monoclinic Be2CoF6 (space group No. 15) / HSE06 / calculated min. direct gap 5.31 eV
trigonal Bi2GdLi2Na (space group No. 164) / r2SCAN / calculated min. direct gap 0.42 eV / calculated band gap with SOC 0.00 eV
tetragonal BrF2IPb2 (space group No. 99) / HSE06 / calculated min. direct gap 3.00 eV / calculated band gap with SOC 2.57 eV / calculated Eg^dir (with SOC) 2.60 eV
monoclinic Cd2K6O5 (space group No. 8) / HSE06 / calculated min. direct gap 2.47 eV / calculated band gap with SOC 2.44 eV